First-principles data

Sc4RuCo intermetallic (I422, no. 97), at 4 GPa by DFT-HSE06 => electronic density of states near the Fermi level (within about 0.2 eV) 0.654 states/eV per atom
Zr2Ti2Ag intermetallic (Cmmm, no. 65) by r²SCAN+SOC => electronic density of states near the Fermi level (within about 0.2 eV) 1.078 states/eV per atom
Ti3Pt4 intermetallic (I4/mmm, no. 139) by DFT-r2SCAN => electronic density of states near the Fermi level (within about 0.2 eV) 0.679 states/eV per atom, G_VRH 67.55 GPa, VRH Young's modulus 181.2 GPa, elastic stiffness constant C11 231.1 GPa, elastic stiffness constant C12 180.6 GPa, elastic stiffness constant C13 144.9 GPa
Ti5Mo4 intermetallic (P-3m1, no. 164), under biaxial strain of +1.2% in the (10-10) plane by DFT-r2SCAN => electronic density of states near the Fermi level (within about 0.2 eV) 1.123 states/eV per atom, strain energy per atom 3.225 meV atom⁻¹, mean biaxial stress (tension positive) 2.302 GPa
CoPtNi2Cu4 intermetallic (I4mm, no. 107) by MS-B86bl => electronic density of states near the Fermi level (within about 0.2 eV) 0.669 states/eV per atom, near-EF spin polarization -34.70 %, maximum spin magnetic moment on a single atom 1.996 μ_B
calcium iridium zinc oxide Ca2IrZnO6 (C2/m, no. 12) by DFT (LDA) => electronic density of states near the Fermi level (within about 0.2 eV) 0.716 states/eV per atom, near-EF spin polarization -1.94 %, maximum spin magnetic moment on a single atom 0.674 μ_B
LaCoZn intermetallic (P-62m, no. 189), at the lattice parameters of LaIrZn by DFT-r2SCAN => electronic density of states near the Fermi level (within about 0.2 eV) 0.731 states/eV per atom
Nb2V3Fe intermetallic (R-3m, no. 166), under biaxial strain of +1.6% in the (0001) plane by DFT-PBEsol => electronic density of states near the Fermi level (within about 0.2 eV) 0.926 states/eV per atom, strain energy per atom 5.599 meV atom⁻¹, mean biaxial stress (tension positive) 4.023 GPa
Hf3Pd intermetallic (Pm-3n, no. 223) by DFT (LDA) => electronic density of states near the Fermi level (within about 0.2 eV) 1.175 states/eV per atom
Ti2Co3NiSiGe3 (P1, no. 1), uniaxial [100] strain of +1% by r²SCAN+SOC => electronic density of states near the Fermi level (within about 0.2 eV) 0.711 states/eV per atom
PbCdTe2 (Amm2) by vdW-DF2 => electronic density of states near the Fermi level (within about 0.2 eV) 0.199 states/eV per atom
HfAg intermetallic (P4/nmm, no. 129), [100]–[001] shear strain: +2.25% by DFT (LDA) => electronic density of states near the Fermi level (within about 0.2 eV) 0.536 states/eV per atom, Fermi velocity averaged over the Fermi surface 4.907 10⁵ m/s